formula, space group, case, theory, remark, result
Al(N(CH3)2)2(CH3) adsorbed on Al-terminated Al3Ti(110) precovered with 8.6 C per nm², -, 1.4 nm² cell, rev-vdW-DF2, the surface itself rearranges; the layer rearranges into a lower form than its reference; the layer has a lower arrangement that the search missed; may include a further rebuilding of the surface, change in work function due to adsorption -0.51 eV; highest-frequency harmonic mode of the adsorbate 3016 cm⁻¹
"bare tetragonal SrTiO3(001), TiO2-ended", -, "ordered monolayer of the alcohol C12H26O (R-OH → RO* + H*, R = dodecyl, H* on a surface anion), 4.95 molecules per nm², 3 per cell", rev-vdW-DF2, "this kind of calculation missed its lab check; such changes were mostly too negative; protons moved, so the layer isn't quite the equation's product", WF shift vs. uncoated substrate (flat-band vacuum-level step) -1.17 eV
hafnon (HfSiO₄), -, "defect pair of B incorporated on the Si sublattice and Ti incorporated on the Hf sublattice, charge 0, spin 1/2, about Cs symmetry, nucleus: Hf with 8 O at 2.09 to 2.31 Å, 2.31 Å from the atom with the most spin", DD-PBE0 on HSE06 geometries, "a lower, rearranged state exists", site spin magnetisation (Voronoi-cell integration) -0.009 electrons
interstitial fluorine in amorphous Ga₂O₃, -, mean over sites, r2SCAN + transition-state theory, a learned potential made the glass; not checked against measurements; a lower hop is often missed; one hop doesn't show how mobile it is, "log10 of the lowest-barrier hop rate per second, charge -1, F moving to another site, at 100 °C -0.8; log10 of the lowest-barrier hop rate per second, charge -1, F moving to another site, at 250 °C 3.1; log10 of the lowest-barrier hop rate per second, charge -1, F moving to another site, at 400 °C 5.3"
W(110) with no preadsorbed species, -, "gain peak (mostly the C-O stretch of O bonded to C and W; the higher in wavenumber of 2 such) in the infrared difference spectrum (after less before, reacting groups only, field normal to the surface, 20 cm-1 line width) of the step Ru(dmbd)(CO)3 → Ru(dmbd)(CO)2* + CO* (dmbd = 2,3-dimethylbutadiene), 1.1 nm² cell", r2SCAN+rVV10, not checked against measurements; the product may have lower forms, "IR intensity gain per cell, expressed as a single line of equal peak height 12 km/mol"
first-order saddle point in the aqueous H₃O⁺ acid hydrolysis of the Ga-N bond of the GaF₂(H₂O)-NHGa(OH)₂(H₂O) cluster modelling GaN, -, "3 further explicit waters, etchant at 1 mol/L, hydrolysis; at this point: Ga-N breaks and H transfer", ωB97M-V/SMD//B3LYP-D4, -, Wiberg bond index (WBI) for the Ga-N bond to the departing group 0.12; IAO atomic charge at the Ga centre 1.42 e; charge of the departing N atom in the intrinsic atomic orbital basis -0.99 e
the reaction Ir(cod)* → Ir(cyclo[CH2CH2CHCHCH2CHCHCH])* + H* on Ir(100), -, "cod: 1,5-cyclooctadiene", harmonic transition-state theory on optB88-vdW//rev-vdW-DF2, the same calculation in rev-vdW-DF2 missed its lab check on barriers, "200 °C forward rate constant, log10(k/s⁻¹) 3.5; 300 °C forward rate constant, log10(k/s⁻¹) 5.2; 400 °C forward rate constant, log10(k/s⁻¹) 6.3; lg(k_rev/s⁻¹) at 300 °C, site-normalised, unit coverages 4.1"
polar Pca2₁ phase of HfO₂ with 6.25 cat.% Y and 3.12 cat.% W, -, "stress-free, one quasi-random Hf29Y2WO64 cell", r2SCAN+rVV10, -, density ρ 10.201 g/cm³; effective polar phonon frequency 304 cm⁻¹
O interstitial defect in the vicinity of the orthorhombic Hf₀.₅Zr₀.₅O₂(100)/a-SiO₂ interface, -, "0.1 Å into the orthorhombic Hf0.5Zr0.5O2 from interface 1, bonded to 2 Hf + 1 Zr at charge +1, bonded to 1 Hf + 1 Si + 1 Zr at charge -2", HSE, one site in one model; shallow levels aren't counted; the defect moves or rebonds away from this site, q_stable at EF = E_VBM of orthorhombic Hf₀.₅Zr₀.₅O₂ 1 e; q_stable at EF = E_CBM of orthorhombic Hf₀.₅Zr₀.₅O₂ -2 e
water-solvated [Pt(C₃H₄N₂)(OH)₄(H₂O)] complex, -, "octahedral, singlet, ligand bound by 1 ring N, protonated at ring N; ligand, in any protonation state: pyrazole", ωB97M-V/SMD//B3LYP-D4 with no outer waters, -, "E_HOMO -9.660 eV; LUMO energy level (E_LUMO, potentially a diffuse state) 0.384 eV; implicit-solvent free energy of solvation -127.7 kJ mol⁻¹; total dipole moment 7.86 D"
gaseous Cu(NH2)(acac), -, name: (acetylacetonato)(amido)copper, G0W0@ωB97X-D3(BJ)//ωB97X-D3(BJ), not checked against measurements, "binding energy of occupied level 7, counted from the highest, with levels of like energy grouped 10.4 eV; binding energy of occupied level 8, counted from the highest, with levels of like energy grouped 10.8 eV; binding energy of occupied level 9, counted from the highest, with levels of like energy grouped 10.9 eV; binding energy of occupied level 10, counted from the highest, with levels of like energy grouped 11.0 eV; binding energy of occupied level 11, counted from the highest, with levels of like energy grouped 11.3 eV; binding energy of occupied level 12, counted from the highest, with levels of like energy grouped 11.4 eV"
"wz-ZnO with Ga and compensating vacancies on 4.17% and 2.08% of the cation lattice sites, respectively", -, "stress-free, one quasi-random Zn45Ga2O48 cell, uniform polarization reversal through the layered hexagonal structure", LDA, -, spontaneous polarization Ps (half the switched charge along c) 87.7 μC/cm²
otherwise clean AlN(101̄0), -, "reaction OH* → O* + H* (decomposition of an adsorbed fragment; the group's H moves to a surface N atom that is three or more bonds from its site, and its O atom bonds to a surface Al atom that is two bonds from its site) at two bonded surface atoms (Al-OH and N-H), 1.23 nm² cell", r2SCAN+rVV10, -, ΔZPE of the activation barrier -0.10 eV; zero-point correction to the reaction energy 0.02 eV
MgAl2O4 spinel, Fd-3m, "vanadium (V, which isn't a vacancy) on Al's site", r²SCAN, -, "number of singly occupied orbitals in the +2 charge state 0.0; number of singly occupied orbitals in the +1 charge state 1; number of singly occupied orbitals in the 0 charge state 2; number of singly occupied orbitals in the -1 charge state 3; on-site magnetic moment of V in the +1 charge state, integrated over the PAW sphere 0.97 μ_B; on-site magnetic moment of V in the 0 charge state, integrated over the PAW sphere 1.83 μ_B"
AlSb, F-43m, "in shear on (111) along [11-2], other stresses relaxed", RPBE, -, shear component of the Cauchy stress at an imposed shear strain of 1.4% 0.34 GPa; shear component of the Cauchy stress at an imposed shear strain of 3.5% 0.80 GPa; shear component of the Cauchy stress at an imposed shear strain of 7% 1.51 GPa; shear component of the Cauchy stress at an imposed shear strain of 10.5% 2.13 GPa; shear component of the Cauchy stress at an imposed shear strain of 14% 2.66 GPa; shear component of the Cauchy stress at an imposed shear strain of 17.5% 3.10 GPa
α-cristobalite SiO₂(101) surface with 4.9 single silanol groups per nm², -, "surface O atom (bonded to Si, and to W of the adsorbate; 0.1 Å above the adsorbate-free surface's top heavy atom) beside the adsorbed product of the step O-WF5* + H2O2 → O-WF4(OOH)* + HF (earlier: WF6 binds at O-H and loses F as HF), coverage 0.61 per nm²", r2SCAN on r2SCAN+rVV10 geometries, the product may have lower forms, "Bader charge on O in the ground state -1.29 e; O Bader charge (core-hole state, incl. hole charge) -0.79 e"
interstitial O near the a-HfO₂/a-InGaZn₄O₇ interface, -, "1.0 Å into the amorphous InGaZn4O7 from interface 2, bonded to 2 O at charge +2, bonded to 2 Hf + 1 Zn at charge -2", HSE, one site in one model; a metastable level; this method missed its lab check, "trap energy ET − EV for the +2/+1 transition, with respect to the a-InGaZn₄O₇ valence band 1.46 eV; separation between the amorphous InGaZn₄O₇ conduction-band edge and the +2/+1 trap level, EC − Et 1.01 eV; trap energy ET − EV for the +2/+1 transition, with respect to the a-HfO₂ valence band 1.48 eV; separation between the amorphous HfO₂ conduction-band edge and the +2/+1 trap level, EC − Et 4.07 eV"
H_i near the HfO₂/GaN(0001) interface, -, "2.5 Å into the GaN from interface 1, the Ga face, (0001), of GaN against HfO2, bonded to 1 N at charge +1, bonded to 3 Ga at charge -1", HSE, one site in one model; this method missed its lab check, effective correlation energy U_eff at charge state 0 -1.89 eV
a single Ni adatom on V(110), -, -, GGA-PBEsol, the same calculation in r2SCAN+rVV10 missed its lab check on metal adatoms, "adatom adsorption energy E_ads (gas-phase atom as zero, negative if bound) -5.422 eV"
"SiOCN glass (H atomic fraction 11%, model stoichiometry Si₄₀O₄₀N₁₈C₁₀H₁₄)", -, "reaction Si-C + H2S → Si-SH + H-C of one molecule with one Si-C bond, at one 1.86 Å bond picked as typical, with the attacked Si bonded to 2 O, 1 N and 1 C, and the leaving C to 2 H and 2 Si at angles of 109°, 110° and 112° to the bond", r2SCAN on r2SCAN+rVV10 geometries, not checked against measurements; the glass is a bond-switching model, encounter complex energy relative to the infinitely separated molecule and glass -0.32 eV
bromine-passivated Ge(100)-2×1 surface with one bromine atom on each dimer atom, -, "etch step (*Ge)2(*GeBr)GeBr + MeOH(g) → (*Ge)2(*GeBr)Ge(OCH3) + HBr(g) (MeOH replacing Br), 1.28 nm² cell", HSE06-D3(BJ)//r2SCAN+rVV10 with a CCSD(T) cluster correction, r2SCAN+rVV10 missed its lab check on barriers; the saddle may be that of another motion, "activation energy from the adsorbed state 1.09 eV; TS energy relative to isolated reactants 0.88 eV; transition-state energy relative to the adsorbed products 0.47 eV; overall energy barrier (largest increase from any state to a subsequent one, including desorption) 1.09 eV"
OsSi, Pm3̄m, "freestanding 0.73 nm thick membrane with (100) surface orientation, made, 5 atomic layers, both faces Si-terminated, 300 K, current along [010]", PBEsol on rescaled r2SCAN geometries, not checked against measurements; a lower magnetic state may have been missed; functionals differ widely on its moments, ballistic conductance per width G/W at -0.2 eV relative to the Fermi level 10.1 G₀/nm; ballistic conductance per width G/W at -0.1 eV relative to the Fermi level 10.2 G₀/nm; ballistic conductance per width G/W at +0.1 eV relative to the Fermi level 7.72 G₀/nm; ballistic conductance per width G/W at +0.2 eV relative to the Fermi level 8.10 G₀/nm
4H-SiC, P6₃mc, "defect pair of antisite C on the Si sublattice and the F interstitial, on the hexagonal site of Si, net spin 0 μB at charge +1 and 1 μB at charge 0", r²SCAN, one charge is never the lowest (negative U); this method missed its lab check, (1+/0) charge transition level above the VBM 1.44 eV; donor ionization energy (1+/0) 1.16 eV
"hydroxylated wurtzite ZnO(0001), with 5.6 bridging OH per nm²", -, "ordered monolayer of the aminosilane C8H21NSi (O-H* + R-SiMe2(NMe2) → O-SiMe2R* + HNMe2, R = butyl), 2.77 molecules per nm², 1 per cell", rev-vdW-DF2, this kind of calculation missed its lab check; the polar slab has an unscreened field; such changes were mostly too negative, WF shift vs. uncoated substrate (flat-band vacuum-level step) 0.79 eV